First-principles data

1-dimethylamino-2-propoxide (dmap*) + CH3CH2OH* → 1-dimethylamino-2-propanol (Hdmap*) + CH3CH2O* on Ni(111), Hdmap: 1-dimethylamino-2-propanol, dmap: 1-dimethylamino-2-propoxide / optB88-vdW//rev-vdW-DF2 (remark: the same calculation in rev-vdW-DF2 missed its lab check; the saddle has no imaginary mode on a rigid slab) / activation barrier from the separately adsorbed reactants: 0.39 eV
the reaction cyclo[C(O)CHCH2CHCHCHCHCH]* + O* → cyclo[C(O)CCH2CHCHCHCHCH]* + OH* on Rh(100) / RPBE//rev-vdW-DF2 / activation barrier from the separately adsorbed reactants: 1.01 eV
the reaction Zn(C2H5)2* + WOF4* → Zn(C2H5)2F* + WOF3* on W(110) / RPBE//rev-vdW-DF2 (remark: only an estimate, as no saddle converged; further bonds break past the saddle) / activation barrier from the separately adsorbed reactants: 2.48 eV
the reaction Ni(tmeda)Cl2* + H* → Ni(tmeda)Cl* + HCl* on Al/Ni-terminated NiAl(110) precovered with 11.0 H per nm², 1.64 nm² cell, tmeda: tetramethylethylenediamine / RPBE//rev-vdW-DF2 / activation barrier from the separately adsorbed reactants: 1.04 eV
reaction RhCl(CO)2* + H* → Rh(CO)2* + HCl* on Si-terminated MnP-type RhSi(011) (axes b < a < c) precovered with 12.6 H per nm², 1.58 nm² of surface per periodic cell / RPBE//rev-vdW-DF2 (remark: the layer rearranges into a higher form than its reference, and a lower one may exist; it may split as it lands) / activation barrier from the separately adsorbed reactants: 1.22 eV
the reaction Ti(CH3)2Cp2* + H* → Ti(CH3)Cp2* + CH4* on Si-terminated C54-TiSi2(111) precovered with 13.2 H per nm², 1.82 nm² cell / rev-vdW-DF2 (remark: this method missed its lab check on clean surfaces' barriers; the surface itself rearranges; the layer rearranges into a lower form than its reference; the layer has a lower arrangement that the search missed; the search may have missed a lower arrangement of the layer; may include a further rebuilding of the surface; only an estimate, as no saddle converged) / activation barrier from the separately adsorbed reactants: 1.06 eV
reaction Ru(CH2CHCHCH2)(PhEt)* + O* → Ru(PhEt)* + CH2CHCHCH2O* on Ru(0001) precovered with 7.5 O per nm², 1.59 nm² cell, PhEt: ethylbenzene / r²SCAN+rVV10//rev-vdW-DF2 (remark: the same calculation in rev-vdW-DF2 missed its lab check on clean surfaces' barriers; an adsorbate's ring lies on the surface, and has nearly left its metal; an adsorbed state may be short-lived; the barrier may be far too high, as the path may not begin at the reactant's lowest pose; only an estimate, as no saddle converged) / activation barrier from the separately adsorbed reactants: 2.00 eV
Mo(CH2CHCHCH2)3* + O* -> Mo(CH2CHCHCH2)2(CH2CHCCH2)* + OH* on Mo (110) / rev-vdW-DF2 (remark: this method missed its lab check; the barrier may be far too high, as the path may not begin at the reactant's lowest pose) / activation barrier from the separately adsorbed reactants: 2.41 eV
reaction Al(CH3CH(CH2)CH3)2* + ZrCpCl3* → Al(CH3CH(CH2)CH3)2Cl* + ZrCpCl2* on Al-terminated D023-ZrAl3(110) / RPBE//rev-vdW-DF2 (remark: only an estimate, as no saddle converged) / activation barrier from the separately adsorbed reactants: 0.42 eV
reaction HCOOH* + F* → HCOO* + HF* on Ir(211) precovered with 12.8 F per nm², 1.09 nm² of surface per periodic cell / r²SCAN+rVV10//rev-vdW-DF2 (remark: the same calculation in rev-vdW-DF2 missed its lab check on clean surfaces' barriers; the layer rearranges into a higher form than its reference, and a lower one may exist) / activation barrier from the separately adsorbed reactants: 0.33 eV
hexagonal MoSi2(10-11) surface reaction SiH4(ad) + Br(ad) → SiH3(ad) + HBr(ad) (Si termination) / rev-vdW-DF2 (remark: this method missed its lab check; the surface itself rearranges) / activation barrier from the separately adsorbed reactants: 1.73 eV
surface step Hf(NH2)F2* + H* → Hf(NH2)F* + HF* on the Hf/N-terminated (100) face of HfN / RPBE//rev-vdW-DF2 (remark: freeing the products takes more than this barrier; only an estimate, as no saddle converged; a reactant or product has no intact minimum) / activation barrier from the separately adsorbed reactants: 2.74 eV
the reaction SiH4* + Cl* → SiH3* + HCl* on Si-terminated Mo3Si(110) precovered with 8.9 Cl per nm², 1.35 nm² cell / r²SCAN+rVV10//rev-vdW-DF2 (remark: the same calculation in rev-vdW-DF2 missed its lab check on clean surfaces' barriers; the layer rearranges into a higher form than its reference, and a lower one may exist) / activation barrier from the separately adsorbed reactants: 2.22 eV / reverse activation barrier from the separately adsorbed products: 1.77 eV
reaction TaH(NH2)Cp2* + H* → Ta(NH2)Cp2* + H2* on N-terminated ε-TaN(10-11) / r²SCAN+rVV10//rev-vdW-DF2 (remark: the same calculation in rev-vdW-DF2 missed its lab check; an adsorbate's ring lies on the surface, and has nearly left its metal; the path's real top is probably higher; only an estimate, as no saddle converged; a reactant or product has no intact minimum) / activation barrier from the separately adsorbed reactants: 1.67 eV
the reaction RuCl2(CO)3* + AlCl3* → RuCl(CO)3* + AlCl4* on Al/Ru-terminated RuAl(110) / RPBE//rev-vdW-DF2 (remark: a much lower path may exist) / activation barrier from the separately adsorbed reactants: 1.68 eV
PtF2* + H* -> PtF* + HF* on Pt (111) / rev-vdW-DF2 (remark: this method missed its lab check; the path may rise further; only an estimate, as no saddle converged) / activation barrier from the separately adsorbed reactants: 0.19 eV
AlH(CH3)2Cl* + Cu* → Al(CH3)2Cl* + CuH* on η2-CuAl(001) (axes b < c < a) with mixed Al/Cu termination / RPBE//rev-vdW-DF2 (remark: the saddle is only one stage's, and another may be higher; DFT didn't follow the whole path) / activation barrier from the separately adsorbed reactants: 0.66 eV
reaction Ni(tmeda)Cl2* + SiI3* → Ni(tmeda)Cl* + SiClI3* on Ni/Si-terminated NiSi(010) (axes b < a < c), tmeda: tetramethylethylenediamine / r²SCAN+rVV10//rev-vdW-DF2 (remark: the same calculation in rev-vdW-DF2 missed its lab check; an adsorbate has partly split; the surface itself rearranges; a reactant or product has no intact minimum; further bonds break past the saddle) / activation barrier from the separately adsorbed reactants: 0.26 eV
reaction Cu(P(CH3)3)(acac)* + O* → Cu(P(CH3)3)* + CH3C(O)2CHC(CH3)O* on Cu(111), acac: acetylacetonate / RPBE//rev-vdW-DF2 (remark: the saddle is only one stage's, and another may be higher; DFT didn't follow the whole path) / activation barrier from the separately adsorbed reactants: 1.10 eV
the reaction Co(tmeda)Cl2* + SiI3* → Co(tmeda)Cl* + SiClI3* on Co/Si-terminated CoSi2(110), tmeda: tetramethylethylenediamine / optB88-vdW//rev-vdW-DF2 (remark: the same calculation in rev-vdW-DF2 missed its lab check; close to its periodic image, so may depend on the cell's size; only an estimate, as no saddle converged) / activation barrier from the separately adsorbed reactants: 0.67 eV
reaction Zr(CH3)* + H* → Zr* + CH4* on Si-terminated ZrSi2(021) (axes c < a < b) / RPBE//rev-vdW-DF2 (remark: only an estimate, as no saddle converged) / activation barrier from the separately adsorbed reactants: 0.98 eV
surface step TiCl4* + H* → TiCl3* + HCl* on the Si/Ti-terminated (0001) face of Ti5Si3 / optB88-vdW//rev-vdW-DF2 (remark: the same calculation in rev-vdW-DF2 missed its lab check; the program warned about an electronic state; a much lower path may exist; the path's real top is probably higher; only an estimate, as no saddle converged) / activation barrier from the separately adsorbed reactants: 2.58 eV
the reaction Co(tmeda)Cl2* + Si* → Co(tmeda)Cl* + SiCl* on Co(0001), tmeda: tetramethylethylenediamine / optB88-vdW//rev-vdW-DF2 (remark: the same calculation in rev-vdW-DF2 missed its lab check; a bond is so stretched that an adsorbate may be little more than its pieces; close to its periodic image, so may depend on the cell's size; only an estimate, as no saddle converged; further bonds break past the saddle) / activation barrier from the separately adsorbed reactants: 0.46 eV
reaction Ni(tmeda)Cl2* + AlH(CH3)2* → Ni(tmeda)Cl* + AlH(CH3)2Cl* on Al-terminated Ni2Al3(10-11), tmeda: tetramethylethylenediamine / RPBE//rev-vdW-DF2 (remark: a lower path, on which other bonds change too, may exist; a much lower path may exist) / activation barrier from the separately adsorbed reactants: 0.99 eV
the reaction AlH2* + CuCl* → AlH2Cl* + Cu* on Al/Cu-terminated θ-CuAl2(101) / rev-vdW-DF2 (remark: this method missed its lab check) / activation barrier from the separately adsorbed reactants: 0.23 eV